Calculated properties

Q: What does HSE12s give for ScIn2Ga2N5 (space group R3m)?
A: The theoretical maximum gap around the Fermi energy is 1.682 eV and the theoretical HOMO-LUMO gap is 1.682 eV.

Task: estimate the r²SCAN+D3(BJ) result for a Ga-for-Be substitution in SrBeF4 (space group P2_1/c) (1 of 8 replaced).
Answer: theoretical maximum gap around the Fermi energy 4.088 eV and theoretical HOMO-LUMO gap 1.767 eV